First-principles data

Crystal & Space group & Functional & Result \\
\hline
Al$_3$B$_{10}$Mo$_2$ & C2/m & r2SCAN & volumetric mass density 4.95 g/cm³; signed distance to the hull of all other phases (positive above) 24 meV/atom; cohesive energy per atom 5.79 eV per atom; DOS(E$_F$) 0.21 per eV per atom \\
BeBr$_7$ClZn & C2/c & r2SCAN+rVV10 & volumetric mass density 3.64 g/cm³; signed distance to the hull of all other phases (positive above) 30 meV/atom; cohesive energy per atom 2.41 eV per atom \\
LiO$_3$Pa & R3c & PBEsol & volumetric mass density 7.31 g/cm³ \\
CaCl$_4$Cs$_2$ & I4/mmm & r2SCAN+rVV10 & volumetric mass density 3.05 g/cm³; signed distance to the hull of all other phases (positive above) 7 meV/atom; cohesive energy per atom 3.87 eV per atom \\
Al$_2$PdSr & Cmcm & r2SCAN & volumetric mass density 4.57 g/cm³; signed distance to the hull of all other phases (positive above) -36 meV/atom; cohesive energy per atom 3.93 eV per atom; DOS(E$_F$) 0.42 per eV per atom \\
CaCdSn$_2$ & P4/mmm & PBEsol & volumetric mass density 6.56 g/cm³; DOS(E$_F$) 0.42 per eV per atom \\
Cd$_5$O$_{20}$SnTi$_7$ & P1 & r2SCAN & volumetric mass density 5.91 g/cm³; signed distance to the hull of all other phases (positive above) 88 meV/atom; cohesive energy per atom 5.51 eV per atom \\
Cu$_3$La$_3$P$_4$ & I$\bar{4}$3d & r2SCAN & volumetric mass density 6.15 g/cm³; signed distance to the hull of all other phases (positive above) 158 meV/atom; cohesive energy per atom 4.70 eV per atom \\
Nb$_2$Pt$_3$SbSn$_2$ & Imm2 & r2SCAN & volumetric mass density 10.42 g/cm³; cohesive energy per atom 5.39 eV per atom; DOS(E$_F$) 0.53 per eV per atom \\
BiCs$_2$Hg$_2$Sb & Pmm2 & r2SCAN+rVV10 & volumetric mass density 6.79 g/cm³; signed distance to the hull of all other phases (positive above) 5 meV/atom; cohesive energy per atom 1.84 eV per atom; DOS(E$_F$) 0.05 per eV per atom \\
RbTaOCl4 & C2 & r2SCAN+rVV10 & volumetric mass density 4.15 g/cm³; signed distance to the hull of all other phases (positive above) 13 meV/atom; cohesive energy per atom 4.66 eV per atom \\
CsHgTe$_3$Y & Cmcm & r2SCAN+rVV10 & volumetric mass density 6.08 g/cm³; signed distance to the hull of all other phases (positive above) -26 meV/atom; cohesive energy per atom 3.42 eV per atom \\
Au$_2$Ge$_2$ScY & P3m1 & r2SCAN & volumetric mass density 9.42 g/cm³; signed distance to the hull of all other phases (positive above) 3 meV/atom; cohesive energy per atom 4.64 eV per atom; DOS(E$_F$) 0.14 per eV per atom \\
Ba$_4$GaTl & P4/mmm & r2SCAN & volumetric mass density 4.94 g/cm³; cohesive energy per atom 2.53 eV per atom \\
BaN$_2$Sn & R$\bar{3}$m & r2SCAN+rVV10 & volumetric mass density 7.49 g/cm³; cohesive energy per atom 4.13 eV per atom \\
KMoO$_6$V & Cc & r2SCAN & volumetric mass density 3.52 g/cm³; signed distance to the hull of all other phases (positive above) 20 meV/atom; cohesive energy per atom 5.46 eV per atom \\